Calculated properties

* Si2GeSn(11-20) (R3m), 6.2 Å film, hydrogen-capped: GGA-PBEsol ionization potential (IP) 4.75 eV
* TaSi2, (0001) film, about 9 Å thick: r²SCAN work function φ 4.22 eV
* W2Mo2SSe7 (P3m1), vanadium atom occupying a tungsten lattice site (site 2 of 2), 1 in 6: LDA (remark: doubtful: it includes the strain energy of another functional's geometry) substitution energy -0.44 eV
* PdTe2 (palladium ditelluride) (Pa-3), point defect Co_Pd, 1 in 8: GGA-PBEsol lattice parameter a 6.523 Å, ⟨d_NN⟩ (dopant site, 6-fold coordination) 2.552 Å, relative change in volume per atom -1.910 %
* TiWSi4 (F222), point defect Ta_Ti, 1 in 6: AM05 (remark: doubtful: it includes the strain energy of another functional's geometry) substitution energy 0.69 eV
* LiPd2Cu(110) (Fm-3m), 4.2 Å film: r²SCAN (remark: doubtful: it includes the strain energy of another functional's geometry) surface energy per unit area 1.31 J/m^2
* Cr2AsSb (Pmn21): LDA electronic density of states near the Fermi level (within about 0.2 eV) 0.523 states/eV per atom, spin polarization ratio near the Fermi energy -20.51 %, largest atomic spin magnetic moment 2.759 μ_B
* Al2InGa2P3As2 (Cm): PET-OMat-S (machine-learned potential) compression modulus 68 GPa
* alpha-lithium metaborate, point defect Cl_O (4-fold site), 1 in 16: LDA net spin magnetization integrated over the cell 1 μ_B, largest atomic spin magnetic moment 0.109 μ_B
* GaAlP2 (P-4m2), point defect P_i^×, 32-atom cell: r²SCAN (remark: doubtful) net spin magnetization integrated over the cell 0.978 μ_B
* ZrTa(010) (Cmmm), 9.5 Å film: r2SCAN+D3(BJ)-ATM+SOC (remark: doubtful) total DOS at the Fermi energy 1.435 states/eV per atom
* ThOSe (thorium oxide selenide) (P4/nmm), (100) surface, 10.0 Å film: r²SCAN electron affinity χ 2.67 eV
* ThCr2Si2-type BaPd2As2 (I4/mmm), (100) surface, 9.0 Å film: GGA-PBE electronic density of states near the Fermi level (within about 0.2 eV) 0.462 states/eV per atom
* Cd5S3Se2 (R3m), point defect Cl_S (site 1 of 3), 16.7% Cl: GGA-PBEsol (remark: doubtful) net spin magnetization integrated over the cell 0.167 μ_B, largest atomic spin magnetic moment 0.038 μ_B
* ZnSnSb2 (zinc tin antimonide) (I-42d), (110) surface, 6.7 Å film: r²SCAN average nearest-neighbor distance 2.684 Å, distance between the top and bottom atomic planes of the slab 4.992 Å, shortest nearest-neighbor distance 2.626 Å
* BAlP2(11-20) (R3m), 7.0 Å film: revTPSS ionization potential (IP) 5.41 eV